DFT results

Q: What does r2SCAN meta-GGA give for YSc6Se8 in Fm-3m?
A: The shear modulus is 49.7 GPa, the Young modulus is 122 GPa, the Poisson's ratio ν is 0.23, the mass density is 5.03 g/cc, the bulk modulus B is 75.6 GPa and the universal elastic anisotropy index is 0.56.

Q: What does r2SCAN+rVV10 give for C12H12Cl4CuN2 in P-1?
A: The shear modulus is 6.7 GPa, the Young modulus is 18.2 GPa, the Poisson's ratio ν is 0.35, the mass density is 1.88 g/cc, the bulk modulus B is 16.5 GPa and the universal elastic anisotropy index is 17.

Task: estimate the r2SCAN+rVV10 result for Cs5RbI6 in C2/m.
Answer: shear modulus 4.8 GPa, Young modulus 12.5 GPa, Poisson's ratio ν 0.32, mass density 3.79 g/cc, bulk modulus B 11.3 GPa and universal elastic anisotropy index 6.7

Q: What does r2SCAN meta-GGA give for ordered Ba0.5Ca0.5AuSn in P-3m1?
A: The shear modulus is 32.9 GPa, the Young modulus is 82.4 GPa, the Poisson's ratio ν is 0.25, the mass density is 8.24 g/cc, the bulk modulus B is 52.7 GPa and the universal elastic anisotropy index is 0.55.